Calculated properties

Crystal & Space group & Functional & Result \\
\hline
Co₂Nb₉S₆ & P6̄2m & r²SCAN & dNN(Nb–S) 2.41 Å; dNN(Co–Nb) 2.51 Å \\
Rb₂BaPu₃O₁₂ & R3̄m & r²SCAN & dNN(Pu–O) 1.81 Å; dNN(Rb–O) 2.88 Å; dNN(Ba–O) 2.91 Å \\
NbNi12Ge3 & P4/mmm & r²SCAN & dNN(Ni–Ge) 2.47 Å; smallest nickel–nickel separation d_min 2.50 Å; dNN(Nb–Ni) 2.52 Å \\
Zr₅In₄ & P6₃/mcm & r²SCAN & dNN(Zr–In) 2.94 Å; smallest zirconium–zirconium separation d_min 3.00 Å \\
Sc2In2S & R-3m & r²SCAN & dNN(Sc–S) 2.53 Å; smallest indium–indium separation d_min 2.82 Å \\
SrRh₂Si & P6₃/mmc & r²SCAN & dNN(Rh–Si) 2.34 Å; dNN(Sr–Rh) 3.13 Å; smallest strontium–strontium separation d_min 3.16 Å \\
Ba₂SnTe₅ & Pnma & r²SCAN+rVV10 & dNN(Sn–Te) 2.75 Å; smallest tellurium–tellurium separation d_min 2.82 Å; dNN(Ba–Te) 3.59 Å \\
Ca₃TeO₄Br₂ & Amm2 & r²SCAN & dNN(Te–O) 1.98 Å; dNN(Ca–O) 2.28 Å; dNN(Ca–Br) 3.22 Å \\
SrPdAu & C2/m & r²SCAN & smallest palladium–palladium separation d_min 2.67 Å; dNN(Pd–Au) 2.70 Å; dNN(Sr–Pd) 3.20 Å \\
InWO4Cl & C2/m & r²SCAN & dNN(W–O) 1.77 Å; dNN(In–O) 2.13 Å; dNN(In–Cl) 2.53 Å \\
Tl₂AgMgBr₅ & Cmc2₁ & r²SCAN+rVV10 & dNN(Ag–Br) 2.57 Å; dNN(Mg–Br) 2.70 Å; dNN(Tl–Br) 3.19 Å \\
Rb₂Ba₂NpO₆ & C2/m & r²SCAN & dNN(Np–O) 2.07 Å; dNN(Ba–O) 2.63 Å; dNN(Rb–O) 2.86 Å \\
Zn₂(SeO₄)(TeO₃) & P2₁ & r²SCAN & dNN(Se–O) 1.64 Å; dNN(Te–O) 1.88 Å; dNN(Zn–O) 1.92 Å \\
La2AuZn4Si3 & P-4m2 & r²SCAN & dNN(Zn–Si) 2.42 Å; dNN(Au–Zn) 2.55 Å; dNN(La–Si) 3.24 Å \\
ordered Y₂PSe₀.₅S₀.₅ & P2/m & r²SCAN & dNN(Y–P) 2.76 Å; dNN(Y–S) 2.88 Å; dNN(Y–Se) 2.91 Å \\
CaBi₂RuO₆ & C2 & r²SCAN & dNN(Ru–O) 1.95 Å; dNN(Bi–O) 2.18 Å; dNN(Ca–O) 2.25 Å \\
Na2Tl2P2Se6 & C2/m & r²SCAN+rVV10 & dNN(P–Se) 2.18 Å; dNN(Na–Se) 2.87 Å; dNN(Tl–Se) 3.24 Å \\
Ba₂Pd₄In₅ & Fmmm & r²SCAN & dNN(Pd–In) 2.66 Å; dNN(Ba–Pd) 3.58 Å \\
Mg2CuZn & Cmcm & r²SCAN & dNN(Cu–Zn) 2.45 Å; dNN(Mg–Zn) 2.71 Å \\
Ti4NbRh5 & P4/mmm & r²SCAN & dNN(Ti–Rh) 2.60 Å; dNN(Nb–Rh) 2.87 Å \\
V2MnB2 & Immm & r²SCAN & smallest boron–boron separation d_min 1.74 Å; dNN(Mn–B) 2.10 Å; dNN(V–B) 2.27 Å \\
Rb₃Mg₂PuCl₉ & P3̄m1 & r²SCAN+rVV10 & dNN(Mg–Cl) 2.46 Å; dNN(Pu–Cl) 2.77 Å; dNN(Rb–Cl) 3.58 Å \\
AuSbAs & P2₁3 & r²SCAN & dNN(Au–As) 2.65 Å; dNN(Sb–As) 2.67 Å \\
SrCa₂AgN & P4/mmm & r²SCAN+rVV10 & dNN(Ca–N) 2.42 Å; dNN(Sr–N) 2.62 Å; dNN(Sr–Ag) 3.42 Å \\